Calculated properties

compound, system, functional, remark, bond length O-H [Å], bond length O-O [Å], height above the adsorbate-free surface's top heavy atom [Å]
"SiO2(101) (α-cristobalite, single SiOH: 4.9 nm⁻²)", "O atom (in C9H24HfN3O3; bonded to H and O) of the adsorbed product of the step O-Hf(NEtMe)3* + O3 → O-Hf(NEtMe)2(NMeCHMe-OOOH)* (earlier: Hf(NEtMe)4 binds at O-H and loses NEtMe as HNEtMe), coverage 0.61 per nm²", r2SCAN+rVV10, the product may have lower forms, 0.98, 1.39, 2.2